Simulation summary

* adsorbate-free Rh (111) facet, Ta atom (bonded to 5 N, and to 2 Rh of the surface) of intact adsorbed Ta(NMe2)5, adsorbed at an areal density of 1.01/nm²: RPBE ΔSCF on r2SCAN+rVV10 geometries (remark: not checked against measurements; at best metastable, as a reacted form is lower; less sure for a transition metal in a compound) core-level Ta 4f7/2 binding-energy shift (relative to Ta bonded to 5 N in gaseous Ta(NMe2)5, after adding the adsorbate-free surface's work function) 0.12 eV
* α-Al₂O₃ [R3̄c, no. 167], aluminum interstitial (Alᵢ), charge -2, spin 1/2, about C3 symmetry, nucleus: Al with 3 O at 1.81 Å and 1 Al at 2.25 Å, 4.67 Å from the atom with the most spin: PBEsol on HSE06 geometries (remark: the state is in doubt) quadrupole coupling constant CQ(²⁷Al) -6.64 MHz, atomic spin population (Voronoi partitioning) 0.010 electrons
* first transition state in the aqueous cleavage of the Si-O bond of SiF3-OB(OH)2 (a cluster model of borosilicate glass) by OH⁻, 3 further explicit waters, etchant at 1 mol/L, associative path; at this point: Si-O forms and H transfer: B3LYP-D4/C-PCM distance between the central Si and the leaving O 1.583 angstrom, magnitude of the unstable-mode frequency 94 cm⁻¹, silicon–oxygen separation along the forming bond 2.572 angstrom, angle of the bond being formed to the leaving-group bond 83 °
* WSi₂(101) slab [I4/mmm, no. 139], C11b phase, 17.8 Å thick slab, relaxed (1×1) surface cell, cleaved across a 0.98 Å interlayer spacing, both faces Si-terminated: r2SCAN meta-GGA work function 5.14 eV [observed: WSi2 (I4/mmm): work function = 4.7 eV (approximate mid-value of reported values)]
* MeOH adsorbed on bare β-Si3N4(0001), coverage 0.67 per nm², reacted: split into CH3O (on Si) and H (on N), 1 O-H bond opened: r2SCAN+rVV10 (remark: the surface is metastable, as it has a lower form) nonlocal correlation contribution to the adsorption energy (dispersion) -0.18 eV
* PF₂O/Ir(111): r2SCAN+rVV10//rev-vdW-DF2 (remark: the same calculation in rev-vdW-DF2 missed its lab check) E_f (vs. H₂O(g), PH₃(g), HF(g), H₂(g)) -3.51 eV
* low quartz (SiO₂), interstitial zinc atom (Znᵢ): r2SCAN with HSE06 band edges (remark: a lower state may be missing) maximum stable charge state, q_max 2 e, minimum stable charge state -2 e
* gas-phase DI channel e⁻ + SeO₂F → 2e⁻ + SeO₂⁺ + F: B2GP-PLYP-D3(BJ)//ωB97X-D3(BJ) (remark: not checked against measurements) reaction threshold energy from thermochemistry at 0 K 13.42 eV
* TiN (100), bare, MoO2Cl2 adsorbed on a full inhibitor layer of HCOOH (bound by HCOOH → CHO2* + ½ H2; 5.6 per nm²), 1.78 nm² of surface per supercell: transition-state theory on optB88-vdW//r2SCAN+rVV10 (remark: not checked against measurements; with estimated vibrations) kB T² d ln k_des/dT for molecular desorption at 400 °C 0.48 eV, lg(k_des/s⁻¹), molecular desorption, T = 250 °C 11.8, lg(k_des/s⁻¹), molecular desorption, T = 400 °C 12.9
* amorphous In-Ga-Zn-O (In:Ga:Zn = 5:1:3), Zn atom (with a share of the trapped electrons; neighbours O at 1.98, 2.02 and 2.09 Å; nearest metal In at 2.64 Å; 2.36 Å from the defect) at interstitial H (charge -1; as a hydroxyl; nearest metals Zn at 2.4 Å, Zn at 2.5 Å, In at 2.5 Å, In at 2.9 Å and In at 3.3 Å): r2SCAN meta-GGA (remark: such values missed their lab check; a learned potential made the glass; it may ionize in a larger cell; metals trap two of the electrons, and in HSE06 such forms are almost never as stable as charge +1; includes a lasting rearrangement of the glass) ⁶⁷Zn C_Q -18.1 MHz, asymmetry ηQ of the quadrupole coupling tensor 0.27
* reaction ScCp3* + H* → ScCp2* + CpH* on Al/Sc-terminated Al3Sc(111): harmonic transition-state theory on rev-vdW-DF2 (remark: this method missed its lab check on barriers; only an estimate, as no saddle converged) common logarithm of the rate constant of the forward reaction in s⁻¹ per site, at 200 °C and unit coverages -6.4, common logarithm of the rate constant of the forward reaction in s⁻¹ per site, at 300 °C and unit coverages -3.1, common logarithm of the rate constant of the forward reaction in s⁻¹ per site, at 400 °C and unit coverages -0.7, log10 of the reverse rate coefficient in s⁻¹ per surface site at 300 °C, for unit coverages of the reacting species -2.1
* Ni₄Au₂Si₇ [C2/m, no. 12], crystal structure from r²SCAN, cell edges b, c, a in order of increasing length: HSE06 + Boltzmann transport with a constant mean free path (remark: the same calculation in r2SCAN missed its lab check; so anisotropic that a polycrystal's value can lie far from the mean) directional mean of the ordinary Hall coefficient for ωcτ ≪ 1 at 295 K (RH < 0 for electrons) 8.35 ×10⁻¹⁰ m³/C
* aqueous half-reaction [Co(C6H5O7)(H2O)3] + e⁻ ⇌ [Co(C6H5O7)(H2O)3]⁻, ligand, in any protonation state: citrate: ωB97M-V/C-PCM//B3LYP-D4 with no outer waters and a literature proton hydration energy (remark: the same calculation in ωB97M-V/SMD missed its lab check) standard reduction potential E° versus the standard hydrogen electrode 1.39 V
* gas-phase ion-pair formation e⁻ + TiCp(NH2)2 → Ti(NH2)2⁺ + Cp⁻ + e⁻: r2SCAN-D4//ωB97X-D3(BJ) (remark: not checked against measurements) reaction threshold energy from thermochemistry at 0 K 8.77 eV
* surface reaction cyclo[CCHCH(O)CHCHCH](ads) → cyclo[CCCH(O)CHCHCH](ads) + H(ads) on Mo(321): harmonic transition-state theory on r2SCAN+rVV10//rev-vdW-DF2 (remark: the same calculation in rev-vdW-DF2 missed its lab check on barriers) decadic logarithm of the forward rate coefficient in s⁻¹ at 200 °C 12.3, decadic logarithm of the forward rate coefficient in s⁻¹ at 300 °C 12.5, decadic logarithm of the forward rate coefficient in s⁻¹ at 400 °C 12.7, log10 of the reverse rate coefficient in s⁻¹ per surface site at 300 °C, for unit coverages of the reacting species 2.7
* bare amorphous InGaZnO4, C atom (bonded to 2 O and C) of intact adsorbed acetic acid, coverage 0.86 per nm²: HSE06 ΔSCF on r2SCAN+rVV10 geometries (remark: not checked against measurements; one small patch, and a learned potential made the glass; at best metastable, as a reacted form is lower; less sure, as electrons probably drifted into a level that the hole pulls down) C 1s core-level shift with respect to C bound to 2 O and another C in gaseous AcOH -0.36 eV
* the gas-phase reaction HfCp(NMe2)3 + NH3 → HfCp(NH2)(NMe2)2 + HNMe2: ωB97M-V//PBE0-D3(BJ) (remark: not checked against measurements; the barrier from the reactants' complex may be much higher) one-step activation enthalpy at 298 K relative to the separated reactants 28.9 kJ/mol, single-step Gibbs energy of the transition state relative to separated reactants at 298 K and 1 bar 81 kJ/mol, single-step Gibbs energy of the transition state relative to separated reactants at 500 K and 1 bar 115 kJ/mol, single-step Gibbs energy of the transition state relative to separated reactants at 700 K and 1 bar 148 kJ/mol
* F_i in a-Ga₂O₃, total charge -1, fluoride configuration, F bonded 2.03 Å from one Ga and 2.08 Å from another: r2SCAN meta-GGA (remark: a learned potential made the glass) highest defect-mode frequency in the harmonic, fixed-host approximation 351 cm⁻¹, Bader effective charge of that F -0.80 e
* VOBr₂ + Br channel of gas-phase VOBr₃ dissociation: r2SCAN-D4//ωB97X-D3(BJ) (remark: not checked against measurements) energy required to break the bond at T = 0 K 3.08 eV
* an interstitial O2 molecule in amorphous In-Ga-Zn oxide (In:Ga:Zn = 4:2:3), mean over sites beside voids: DD-PBE0 (remark: a learned potential made the glass; not checked against measurements, and a related check on crystals missed) effective correlation energy U_eff 0.53 eV
* amorphous oxide of Ga and Zn in the atomic ratio 2:1, Ga atom (neighbours O at 1.86, 1.88 and 1.91 Å; nearest metal Zn at 2.81 Å; 1.92 Å from the defect) with the most spin in its sphere at an O vacancy (charge +1; the missing O was bonded to 2 Ga and 1 Zn; nearest metals Ga at 1.9 Å, Zn at 2.3 Å, Ga at 2.4 Å, Ga at 2.9 Å and Ga at 3.3 Å): LAK on r2SCAN geometries (remark: not checked against measurements; a learned potential made the glass; the isotropic part lacks core polarization; this form is never the stable one in HSE06) isotropic ⁶⁹Ga hyperfine interaction A_iso 2695 MHz, ⁶⁹Ga principal hyperfine coupling (smallest in magnitude) 2619 MHz, intermediate-magnitude principal value of the ⁶⁹Ga hyperfine tensor 2621 MHz, principal ⁶⁹Ga HFCC (largest in magnitude) 2844 MHz
* aqueous half-reaction [Ir(OH)4(H2O)2] + H⁺ + e⁻ ⇌ [Ir(OH)3(H2O)3]: ωB97M-V/C-PCM//B3LYP-D4 with no outer waters (remark: the same calculation in ωB97M-V/SMD missed its lab check) standard reduction potential E° versus the standard hydrogen electrode 0.75 V
* amorphous In-Ga-Zn-O (In:Ga:Zn = 2:3:1), H atom (neighbours In at 1.80 Å (which has 4 O), Zn at 1.92 Å (4 O); nearest O at 2.66 and 2.70 Å) at an O vacancy holding one H (charge 0; as H on metal; the missing O was bonded to 1 In, 1 Ga and 1 Zn; nearest metals In at 1.9 Å, Zn at 2.1 Å, Ga at 2.3 Å, In at 3.3 Å and In at 3.4 Å): HSE06 on r2SCAN geometries (remark: a learned potential made the glass; it may ionize in a larger cell; this form is never the stable one in HSE06) s-like net spin within the atom's PAW radius 0.048 electrons
* vacant O site near the boundary between non-crystalline SiO₂ and non-crystalline InGaZnO₄, 2.2 Å into the amorphous InGaZnO4 from interface 2, total charge +1, reaction: H in the O vacancy → the vacancy + H on a nearby anion: r2SCAN meta-GGA (remark: one path at one site in one model; the products have a lower arrangement; not checked against measurements) activation energy of the reverse reaction 1.07 eV, ΔE = E_final − E_initial 0.13 eV